First-principles data

C10H18N8NiO2 (P-1) | r2SCAN+rVV10 | stiffness matrix element C24: 7.3 GPa | stiffness matrix element C25: -3.5 GPa | stiffness matrix element C26: -4.3 GPa | stiffness matrix element C34: -0.8 GPa | stiffness matrix element C35: 1.9 GPa | stiffness matrix element C36: -0.7 GPa